DFT results

Within r2SCAN's bands fitted to HSE06's (with spin-orbit coupling), Ga4GeSb2S (I-42m) is found to have a band gap of the bands used, in HSE06 with spin-orbit coupling of 0.64 eV.

Within r2SCAN's bands fitted to HSE06's (with spin-orbit coupling), ordered CuGa0.5Al0.5S2 (I-4) is found to have a band gap of the bands used, in HSE06 with spin-orbit coupling of 2.60 eV.

kesterite Cu2ZnGeS4 (I-4) was studied in r2SCAN's bands fitted to HSE06's (with spin-orbit coupling), where its band gap of the bands used, in HSE06 with spin-orbit coupling equals 2.16 eV.

Within r2SCAN's bands fitted to HSE06's (with spin-orbit coupling), CuGa2AsTe2 (I-4m2) is found to have a band gap of the bands used, in HSE06 with spin-orbit coupling of 0.76 eV.

wurtzite-stannite copper zinc tin sulphide (temperature: 600, bands: hse06, carriers: holes, doping: 19) was studied in r2SCAN's bands fitted to HSE06's (with spin-orbit coupling), where its band gap of the bands used, in HSE06 with spin-orbit coupling equals 1.22 eV.

MgHg2Te3 (Imm2) (temperature: 600, bands: hse06, carriers: electrons, doping: 19) was studied in r2SCAN's bands fitted to HSE06's (with spin-orbit coupling), where its band gap of the bands used, in HSE06 with spin-orbit coupling equals 0.73 eV.

chalcopyrite CuBSe2 (I-42d) was studied in r2SCAN's bands fitted to HSE06's (with spin-orbit coupling), where its band gap of the bands used, in HSE06 with spin-orbit coupling equals 2.35 eV.

chalcopyrite-type CuPN2 was studied in r2SCAN's bands fitted to HSE06's (with spin-orbit coupling), where its band gap of the bands used, in HSE06 with spin-orbit coupling equals 3.26 eV.